Q: What does DFT-r2SCAN give for Al on Si's site with added H near the interface of nitrided SiO2 on 4H-SiC(11-20) (2.1 Å into the 4H-SiC from interface 1) (remark: one site in one model; its depth differs with its charge; this method missed its lab check)?
A: The relaxed N-H bond length, charge 0 is 1.024 Å, the nitrogen–hydrogen harmonic stretching wavenumber, charge state 0 is 3403 1/cm, the anharmonically corrected N-H stretching frequency, q = 0 is 3257 1/cm, the harmonic N–D stretching frequency, charge state 0 is 2487 1/cm and the anharmonically corrected N-D stretch wavenumber for charge state 0 is 2408 1/cm.

Task: estimate the DFT-r2SCAN result for S on N's site with added H near the interface of Al2O3 on GaN(0001) (4.1 Å into the GaN from interface 1, the Ga face, (0001), of GaN against Al2O3) (remark: one site in one model; its depth differs with its charge; this method missed its lab check).
Answer: relaxed N-H bond length, charge +2 1.012 Å, nitrogen–hydrogen harmonic stretching wavenumber, charge state +2 3540 1/cm, anharmonically corrected N-H stretching frequency, q = +2 3393 1/cm, harmonic N–D stretching frequency, charge state +2 2586 1/cm and anharmonically corrected N-D stretch wavenumber for charge state +2 2507 1/cm

Task: estimate the DFT-r2SCAN result for C on N's site with added H near the interface of Si3N4 on the polar faces of GaN (1.4 Å into the GaN from interface 1, the Ga face, (0001), of GaN against Si3N4) (remark: one site in one model; its depth differs with its charge; this method missed its lab check).
Answer: relaxed N-H bond length, charge 0 1.024 Å, nitrogen–hydrogen harmonic stretching wavenumber, charge state 0 3379 1/cm, anharmonically corrected N-H stretching frequency, q = 0 3218 1/cm, harmonic N–D stretching frequency, charge state 0 2469 1/cm and anharmonically corrected N-D stretch wavenumber for charge state 0 2383 1/cm

Task: estimate the DFT-r2SCAN result for a Si dangling bond (backed by two Si and one Ge) with added NH2 near the interface of SiO2 on Si0.5Ge0.5(001) strained to Si (0.8 Å into the Si0.5Ge0.5 from interface 2) (remark: one site in one model; its depth differs with its charge; this method missed its lab check).
Answer: relaxed N-H bond length, charge 0 1.010 Å, nitrogen–hydrogen harmonic stretching wavenumber, charge state 0 3576 1/cm, anharmonically corrected N-H stretching frequency, q = 0 3433 1/cm, harmonic N–D stretching frequency, charge state 0 2613 1/cm and anharmonically corrected N-D stretch wavenumber for charge state 0 2536 1/cm